{"compound": "bismuth telluride (Bi2Te3)", "space_group": "#62", "method": "r2SCAN+rVV10", "layer ionisation energy [eV]": 5.44, "layer electron affinity [eV]": 4.11, "layer thickness between outermost nuclei [Å]": 6.63, "layer spacing in the crystal [Å]": 6.55, "shortest contact between layers [Å]": 3.65}
{"compound": "RhSbTe4", "space_group": "#10", "method": "r2SCAN+rVV10", "layer ionisation energy [eV]": 5.06, "layer electron affinity [eV]": 5.00, "layer thickness between outermost nuclei [Å]": 3.29, "layer spacing in the crystal [Å]": 5.51, "shortest contact between layers [Å]": 3.23}
{"compound": "TlBr2F", "space_group": "C2/m", "method": "r2SCAN+rVV10", "layer ionisation energy [eV]": 7.74, "layer electron affinity [eV]": 5.37, "layer thickness between outermost nuclei [Å]": 3.32, "layer spacing in the crystal [Å]": 6.26, "shortest contact between layers [Å]": 3.67}
{"compound": "HfTe2S6", "space_group": "#12", "method": "r2SCAN+rVV10", "layer ionisation energy [eV]": 6.10, "layer electron affinity [eV]": 4.89, "layer thickness between outermost nuclei [Å]": 3.06, "layer strain when freed [%]": 0.0, "layer spacing in the crystal [Å]": 5.96, "shortest contact between layers [Å]": 3.63}
{"compound": "InZrI6", "space_group": "#5", "method": "r2SCAN+rVV10", "layer ionisation energy [eV]": 5.05, "layer electron affinity [eV]": 4.89, "layer net moment [μB per formula unit]": 1, "layer thickness between outermost nuclei [Å]": 3.35, "layer strain when freed [%]": 0.3, "layer spacing in the crystal [Å]": 6.78}
{"compound": "tellurium disulfide (TeS2)", "space_group": "#166", "method": "r2SCAN+rVV10", "layer ionisation energy [eV]": 6.21, "layer electron affinity [eV]": 5.45, "layer thickness between outermost nuclei [Å]": 3.09, "layer strain when freed [%]": -0.2, "layer spacing in the crystal [Å]": 6.00, "shortest contact between layers [Å]": 3.64}
{"compound": "InHfF5", "space_group": "Immm", "method": "r2SCAN+rVV10", "layer ionisation energy [eV]": 8.08, "layer electron affinity [eV]": 3.43, "layer thickness between outermost nuclei [Å]": 2.64, "layer spacing in the crystal [Å]": 4.29, "shortest contact between layers [Å]": 2.67}
{"compound": "Pb2Pt3O8", "space_group": "#12", "method": "r2SCAN+rVV10", "layer ionisation energy [eV]": 4.70, "layer electron affinity [eV]": 2.78, "layer thickness between outermost nuclei [Å]": 4.38, "layer spacing in the crystal [Å]": 5.63, "shortest contact between layers [Å]": 2.80}